monoclinic As3 C2 P1 V4 (#6) | rVV10 (remark: doubtful: the cell and its end members may not have kept one structure) | ΔE<sub>mix</sub> vs. R-3m V<sub>2</sub>CAs<sub>2</sub> and R-3m V<sub>2</sub>CP<sub>2</sub> 17.98 meV/atom